First-principles data

formula  symmetry  method  remark  mixing enthalpy with respect to Cmcm CaSnO3 and Cmcm CaSiO3 [meV atom⁻¹]
SnCa2SiO6  C2/m, no. 12  GGA-PBEsol  doubtful: the cell and its end members may not have kept one structure  44.42